First-principles data

[r²SCAN+D3(BJ)] RuRh2Ga3 in P-3m1, No. 164, neutral rhodium vacancy (V_Rh) (site 3 of 3), 36 atoms/cell: density of states within about 0.4 eV of the Fermi level = 0.295 states/eV per atom
[PBEsol] Sr3Pd7Al2 in R-3m, No. 166: density of states within about 0.4 eV of the Fermi level = 0.380 states/eV per atom, shear modulus (Hill average) = 41.56 GPa, Young's modulus (Hill average) = 109.0 GPa, elastic constant C11 = 156.2 GPa, elastic constant C12 = 65.01 GPa, elastic constant C13 = 63.56 GPa
[AM05] Ti3WMo2B4 in Amm2, No. 38, neutral boron vacancy (V_B) (site 1 of 3), 30 atoms/cell: density of states within about 0.4 eV of the Fermi level = 0.454 states/eV per atom
[HSE06] Sc2PAs in R-3m, No. 166, neutral phosphorus vacancy (V_P), 28 atoms/cell: density of states within about 0.4 eV of the Fermi level = 0.152 states/eV per atom
[r²SCAN+SOC] SrMg2Sn4 in P-1, No. 2, gallium substituting for tin (Ga_Sn) (site 4 of 4), sublattice concentration 1/16: density of states within about 0.4 eV of the Fermi level = 0.357 states/eV per atom
[PBEsol] Sc6Au5Ga in C2/m, No. 12, neutral gold vacancy (V_Au) (8-fold site), 36 atoms/cell: density of states within about 0.4 eV of the Fermi level = 0.785 states/eV per atom
[r²SCAN] PtPd4Au4 in I4/mmm, No. 139: density of states within about 0.4 eV of the Fermi level = 0.838 states/eV per atom
[HSE03] Pd2AgSe4 in Fd-3m, No. 227: density of states within about 0.4 eV of the Fermi level = 0.449 states/eV per atom
[PBEsol] HfNb2VC4 in I4/mmm, No. 139, neutral hafnium vacancy (Vac_Hf), 32 atoms/cell: density of states within about 0.4 eV of the Fermi level = 0.354 states/eV per atom
[HISS] PbSn2HgTe4 in P2/m, No. 10, neutral lead on the mercury site (Pb_Hg), 32 atoms/cell: density of states within about 0.4 eV of the Fermi level = 0.170 states/eV per atom
[r²SCAN+SOC] CdSn3Te4 in P4/mmm, No. 123, copper substituting for tin (Cu_Sn) (site 1 of 2), sublattice concentration 1/12: density of states within about 0.4 eV of the Fermi level = 0.251 states/eV per atom
[PBEsol] Sc4ZrZn in P4/mmm, No. 123, gold substituting for zinc (Au_Zn), sublattice concentration 1/4: density of states within about 0.4 eV of the Fermi level = 1.345 states/eV per atom
[MVS] Ti3MnRh2 in P4/mmm, No. 123, neutral manganese vacancy (V_Mn), 24 atoms/cell: density of states within about 0.4 eV of the Fermi level = 0.710 states/eV per atom
[TM] Ca6NbO8 in Fm-3m, No. 225, neutral interstitial oxygen (O_i), 30 atoms/cell: density of states within about 0.4 eV of the Fermi level = 0.002 states/eV per atom
[PBEsol] MnIr7 in I4/mmm, No. 139, molybdenum substituting for manganese (Mo_Mn), sublattice concentration 1/4: density of states within about 0.4 eV of the Fermi level = 0.883 states/eV per atom, spin polarisation near the Fermi level = 4.92 %, net spin moment of the cell = 3.062 μB, largest spin moment on one atom = 2.984 μB
[PBEsol] TiPtNi3Al5 in P1, No. 1: density of states within about 0.4 eV of the Fermi level = 0.489 states/eV per atom
[r²SCAN+rVV10] TiNi2Ga in P4/mmm, No. 123, neutral gallium on the nickel site (Ga_Ni), 32 atoms/cell: density of states within about 0.4 eV of the Fermi level = 0.643 states/eV per atom
[r²SCAN] Ni2CuIn2 in P-3m1, No. 164, manganese substituting for copper (Mn_Cu), sublattice concentration 1/6: density of states within about 0.4 eV of the Fermi level = 0.536 states/eV per atom, spin polarisation near the Fermi level = -1.26 %, net spin moment of the cell = 4.429 μB, largest spin moment on one atom = 3.954 μB
[r²SCAN] TiCrN in P4/nmm, No. 129, neutral chromium vacancy (V_Cr), 24 atoms/cell (remark: doubtful): density of states within about 0.4 eV of the Fermi level = 0.406 states/eV per atom, spin polarisation near the Fermi level = -3.25 %, net spin moment of the cell = 2.557 μB, largest spin moment on one atom = 2.046 μB
[BEEF-vdW] BaCu4As2 in R-3m, No. 166, silicon substituting for arsenic (Si_As), sublattice concentration 1/8: density of states within about 0.4 eV of the Fermi level = 0.291 states/eV per atom
[LDA] Ru2Co3Ni in Pm, neutral B interstitial, 36-atom cell: density of states within about 0.4 eV of the Fermi level = 1.353 states/eV per atom, spin polarisation near the Fermi level = -10.16 %, net spin moment of the cell = 23.97 μB, largest spin moment on one atom = 1.593 μB
[HSE06] Zr3Ti3NbN7 in Cm, No. 8, oxygen substituting for nitrogen (O_N) (site 1 of 7), sublattice concentration 1/21: density of states within about 0.4 eV of the Fermi level = 0.287 states/eV per atom
[r²SCAN] La2Pd2Bi in P4/mbm, No. 127, neutral palladium vacancy (V_Pd), 30 atoms/cell: density of states within about 0.4 eV of the Fermi level = 0.588 states/eV per atom
[HSE06] HfCu8In3 in P1, No. 1: density of states within about 0.4 eV of the Fermi level = 0.206 states/eV per atom